Computed values

Crystal, Space group, Method, Remark, Excess enthalpy over a mechanical mixture of Pmm2 CdHgZn2P2Br2 and Pmm2 CdHgZn2P2Cl2 [meV atom⁻¹]
ordered Cd0.5Hg0.5ZnPBr0.75Cl0.25, Fmm2, DFT-LDA, doubtful: it includes the strain energy of another functional's geometry, -0.058